DFT results

At the r2SCAN+rVV10 level, SiMe2(NMe2)2 adsorbed on hydroxylated monoclinic HfO2(-111), with 2.3 terminal OH, 2.3 bridging OH and 2.3 H2O per nm² (molecularly adsorbed at 0.76 per nm²) shows a shortest H_ads–Hf_surf bond distance of 2.43 angstrom, a shortest hydrogen bond donated by surface O-H groups, H···N distance of 1.85 angstrom, a largest Δr(Si–N) upon adsorption of 0.038 angstrom, a largest Δr(C–N) upon adsorption of 0.017 angstrom and a largest Δr(Si–C) upon adsorption of -0.014 angstrom.